DFT results

HfO2 (Pca21), F on O's site next to N on O's site, charge -1, spin 1/2, on the O site with 3 Hf at a mean 2.10 Å and the O site with 4 Hf at a mean 2.18 Å, about C1 symmetry, nucleus: Hf with 7 O at 2.04 to 2.24 Å, 3.37 Å from the atom with the most spin by DD-PBE0 on HSE06 geometries (remark: this charge is never the stable one; the electron may be partly the host's own) => net spin on the atom (in its Voronoi cell) 0.020 electrons
4H-silicon carbide, tantalum-for-silicon substitution (Ta(Si)), 4H polytype, charge 0, spin 1/2, on the quasi-cubic site of Si, about C1 symmetry, nucleus: Si with 4 C at 1.85 to 1.89 Å, 3.18 Å from the atom with the most spin, mean of 2 alike by r²SCAN on HSE06 geometries (remark: not fully relaxed) => net spin on the atom (in its Voronoi cell) 0.013 electrons
θ-alumina, hafnium-magnesium pair (Hf(Al)–Mg(Al)), charge -1, spin 1/2, on the Al site with 6 O at a mean 1.93 Å and the Al site with 6 O at a mean 1.93 Å, about C1 symmetry, nucleus: Hf with 6 O at 2.05 to 2.26 Å, part of the defect and with the most spin by hybrid DFT (HSE06) => net spin on the atom (in its Voronoi cell) 0.416 electrons, net s spin on the atom (in its PAW sphere) 0.008 electrons, net p spin on the atom (in its PAW sphere) 0.006 electrons, net d spin on the atom (in its PAW sphere) 0.326 electrons
rutile SnO2 (P42/mnm), Ga on Sn's site next to Nb on Sn's site, charge +1, spin 1/2, about Cs symmetry, nucleus: Nb with 6 O at 1.86 to 2.09 Å, part of the defect, 4.81 Å from the atom with the most spin by PBEsol on HSE06 geometries => net spin on the atom (in its Voronoi cell) -0.001 electrons
wurtzite gallium nitride, scandium-zinc pair (Sc(Ga)–Zn(Ga)), charge 0, spin 1/2, about Cs symmetry, nucleus: Ga with 4 N at 1.94 to 1.95 Å, 4.43 Å from the atom with the most spin, mean of 2 alike by hybrid DFT (HSE06) => net spin on the atom (in its Voronoi cell) 0.000 electrons, net s spin on the atom (in its PAW sphere) -0.001 electrons, net d spin on the atom (in its PAW sphere) 0.001 electrons
hafnium silicate (I4_1/amd, no. 141), silicon-silicon pair (Si(Hf)–Si(Hf)), charge -1, spin 1/2, about C1 symmetry, nucleus: Si with 4 O at 1.60 to 1.68 Å, part of the defect, 2.89 Å from the atom with the most spin by DD-PBE0 on HSE06 geometries (remark: this charge is never the stable one) => net spin on the atom (in its Voronoi cell) 0.034 electrons
silicon-I, gold-lithium pair (Au(Si)–Li(i)), charge 0, spin 1, about C3v symmetry, nucleus: Si with 4 Si at 2.33 to 2.35 Å, 6.11 Å from the atom with the most spin, mean of 3 alike by PBEsol on HSE06 geometries (remark: the ground state is unsure) => net spin on the atom (in its Voronoi cell) 0.022 electrons
cubic yttrium oxide (Ia-3, no. 206), nitrogen-nitrogen pair (N(O)–N(O)), charge +3, spin 1/2, about C1 symmetry, nucleus: Y with 5 O at 2.13 to 2.29 Å and 1 N at 2.58 Å, 2.58 Å from the atom with the most spin by hybrid DFT (HSE06) => net spin on the atom (in its Voronoi cell) 0.014 electrons, net s spin on the atom (in its PAW sphere) 0.002 electrons, net p spin on the atom (in its PAW sphere) 0.008 electrons, net d spin on the atom (in its PAW sphere) 0.011 electrons, net f spin on the atom (in its PAW sphere) 0.002 electrons
monoclinic ZrO2 (P21/c), C on O's site next to C on O's site, charge -1, spin 1/2, on the O site with 4 Zr at a mean 2.21 Å and the O site with 3 Zr at a mean 2.09 Å, about C1 symmetry, nucleus: Zr with 6 O at 2.03 to 2.51 Å and 1 C at 2.26 Å, 2.26 Å from the atom with the most spin by PBEsol on HSE06 geometries (remark: this charge is never the stable one) => net spin on the atom (in its Voronoi cell) 0.101 electrons
ZB gallium arsenide, vanadium-for-gallium substitution, charge -1, spin 3/2, about C3v symmetry, nucleus: Ga with 4 As at 2.42 to 2.46 Å, 4.15 Å from the atom with the most spin, mean of 3 alike by PBEsol on HSE06 geometries => net spin on the atom (in its Voronoi cell) 0.027 electrons
hexagonal lanthanum oxide (P-3m1, no. 164), nitrogen-silicon pair (N(O)–Si(La)), charge +1, spin 1/2, on the O site with 6 La at a mean 2.73 Å, about Cs symmetry, nucleus: Si with 4 O at 1.65 to 1.68 Å, part of the defect, 3.62 Å from the atom with the most spin by r²SCAN on HSE06 geometries (remark: this charge is never the stable one) => net spin on the atom (in its Voronoi cell) -0.001 electrons
2H-aluminum nitride, hafnium-vacancy pair (Hf(Al)–V(Al)), charge 0, spin 1, about Cs symmetry, nucleus: Al with 4 N at 1.87 to 1.89 Å, 1.87 Å from the atom with the most spin, mean of 2 alike, the lower in isotropic coupling's size of 2 such by hybrid DFT (HSE06) => net spin on the atom (in its Voronoi cell) 0.001 electrons, net s spin on the atom (in its PAW sphere) -0.003 electrons, net p spin on the atom (in its PAW sphere) -0.005 electrons, net d spin on the atom (in its PAW sphere) 0.004 electrons
HfZrO4 (Pc), Al on Hf's site next to interstitial H, polar orthorhombic phase, Hf and Zr in alternate (001) planes, charge -1, spin 1/2, about C1 symmetry, nucleus: Hf with 7 O at 2.06 to 2.34 Å, 3.28 Å from the atom with the most spin by hybrid DFT (HSE06) (remark: this charge is never the stable one) => net spin on the atom (in its Voronoi cell) 0.072 electrons, net p spin on the atom (in its PAW sphere) 0.001 electrons, net d spin on the atom (in its PAW sphere) 0.063 electrons
zinc-blende GaP (F-43m), Hf on Ga's site, charge 0, spin 1/2, about D2 symmetry, nucleus: P with 4 Ga at 2.35 to 2.36 Å, 5.99 Å from the atom with the most spin, mean of 4 alike by PBEsol on HSE06 geometries => net spin on the atom (in its Voronoi cell) 0.008 electrons
beta-Ga2O3 (C2/m), Fe on Ga's site next to Li on Ga's site, charge 0, spin 5/2, on the Ga site with 4 O at a mean 1.84 Å and the Ga site with 6 O at a mean 2.00 Å, about C1 symmetry, nucleus: Fe with 6 O at 1.73 to 2.11 Å, part of the defect and with the most spin by DD-PBE0 on HSE06 geometries => net spin on the atom (in its Voronoi cell) 3.575 electrons
zinc-blende Si0.5Ge0.5 (F-43m, no. 216), vanadium at an interstitial site, an ordered alloy, charge 0, spin 1/2, about C3v symmetry, nucleus: Si with 4 Ge at 2.39 to 2.40 Å, 4.6 Å from the atom with the most spin, mean of 6 alike by DD-PBE0 on HSE06 geometries (remark: the ground state is unsure) => net spin on the atom (in its Voronoi cell) -0.002 electrons